{"compound": "NbVO₄", "space_group": "Cmmm", "method": "PBE+U", "net magnetization [μ_B/atom]": 0.32}